Computed values

- IrPd2Te6 [P-31m]: HSE (remark: doubtful: it includes the strain energy of another functional's geometry) enthalpy of formation -0.4 eV atom⁻¹